First-principles data

PBEsol predicts that HfGeSiN4 [Cm, monoclinic] has a mean distance from the Hf site to its 6 nearest neighbours of 2.134 Å.
r2SCAN predicts that HfMoN2 [P-3m1, trigonal] (remark: doubtful) has a mean distance from the Hf site to its 6 nearest neighbours of 2.240 Å.
PBEsol gives HfNb7N8 [P2/m] a mean distance from the Hf site to its 6 nearest neighbours of 2.195 Å.
r2SCAN predicts that ZrHf5C6 [C2/m, monoclinic] has a mean distance from the Hf site to its 6 nearest neighbours of 2.322 Å.
PBEsol predicts that Hf3SiSe8 [C2/m, monoclinic] has a mean distance from the Hf site to its 6 nearest neighbours of 2.636 Å.
PBEsol gives ordered HfSe1.75Te0.25 [Cm, monoclinic] a mean distance from the Hf site to its 6 nearest neighbours of 2.685 Å.
PBE gives Hf2SSeTe2 [C2/m, monoclinic] a mean distance from the Hf site to its 6 nearest neighbours of 2.764 Å.
PBE+D3(BJ) predicts that HfSnSe4 [P2/m, monoclinic] has a mean distance from the Hf site to its 6 nearest neighbours of 2.681 Å.
LDA predicts that Li2HfO3 [C2/m] has a mean distance from the Hf site to its 6 nearest neighbours of 2.058 Å.
PBE predicts that HfGe3O8 [C2/m, monoclinic] (remark: doubtful) has a mean distance from the Hf site to its 6 nearest neighbours of 2.075 Å.